{"formula": "carbon vacancy near the interface of SiO2 with the two polar faces of 4H-SiC in model 3", "case": "z = 3.2 Å on the 4H-SiC side of interface 2 (C-face (000-1) 4H-SiC against SiO2), bonded to 4 Si atoms", "xc": "DFT-HSE06", "remark": "one site in one model; a metastable level; includes a wider rearrangement of the stack; the carrier is trapped on other atoms nearby; involves a charge that breaks a bond of the interface's own; this method missed its lab check", "0/-1 trap level above the valence band edge of 4H-SiC [eV]": 2.96, "E_CBM − ε(0/-1) in 4H-SiC [eV]": 0.17, "thermodynamic transition level ε(0/-1) relative to the valence band maximum of amorphous SiO2 [eV]": 5.64, "trap depth below the conduction band of amorphous SiO2, 0/-1 transition [eV]": 1.83}